{"compound": "Sn2GeC", "space_group": "P-4m2, #115", "method": "SevenNet-l3i5 (machine-learned potential)", "energy of mixing ΔE_mix (reference states: SnGe and SnC, both in space group F-43m) [meV per atom]": 208.6}